Ag3TeO4F (P-43m); hybrid DFT (HSE06); calculated smallest direct gap 2.125 eV
Pt$_{2}$CuAl (#47); DFT (r2SCAN); transverse speed of sound in a polycrystal 2.369 km/s; elastic Debye temperature 330.1 K
NiCr$_{2}$SnO$_{6}$ (#146); DFT (r2SCAN) (remark: doubtful); mean electron effective mass 2.14 m_e
W$_{3}$VSi$_{2}$C$_{6}$ (#156), at p = 5 GPa; PET-MAD-S 1.6 (machine-learned potential) (remark: without LO-TO splitting); highest zone-center phonon frequency 827 cm-1
KLiHgSe2 (I-4m2); hybrid DFT (HSE06); calculated smallest direct gap 1.462 eV
LaTaN2O (Ima2); SevenNet-0 (machine-learned potential) (remark: doubtful); volume 13.4 Å³/atom
SrPtP (P-6m2); HISS; calculated band gap 0.00 eV
MgGa$_{3}$ (#221); DFT (PBEsol); density of states within about 0.2 eV of the Fermi level 0.352 states/eV per atom; Drude plasma energy (mean over directions) 9.634 eV; resistivity times mean free path, ρλ (mean over directions) 7.438 10⁻¹⁶ Ω m²
Ti$_{4}$MoWC$_{4}$ (#6), biaxial ε$_{∥}$ = -1.5%, (001) plane; PET-MAD-S 1.6 (machine-learned potential); lowest optical phonon at the zone centre (negative if imaginary) 116.3 cm⁻¹
InBiTa2O8 (P-1); vdW-DF3-opt1 (remark: doubtful: the cell and its end members may not have kept one structure); energy of mixing from BiTaO4 and InTaO4 in the P-1 structure 2.957 meV/atom
Hg$_{4}$SSe$_{3}$ (#47); hybrid DFT (HSE06) (remark: doubtful); density of states within about 0.2 eV of the Fermi level 0.334 states/eV per atom
Al2Ga2P2AsSb (Pmm2); PBEsol+D3(BJ)-ATM+SOC; formation energy -0.28 eV/atom
PdNiGe (#129), ε_[110] = +1%, uniaxial; DFT (r2SCAN) (remark: without LO-TO splitting); highest zone-center phonon frequency 292 cm-1
In4AsP3 (Pm-3m), +2% uniaxial strain along [110]; OFR2; density of states within about 0.2 eV of the Fermi level 0.576 states/eV per atom; energy relative to the unstrained cell 2.047 meV/atom; uniaxial stress, positive in tension 1.683 GPa
Ba$_{3}$O$_{2}$Se (#164); MACE-MPA-0 (machine-learned potential); volume 26.3 Å³/atom
HfCu$_{4}$Al (#216); DFT (PBEsol) (remark: without LO-TO splitting); highest zone-center phonon frequency 354 cm-1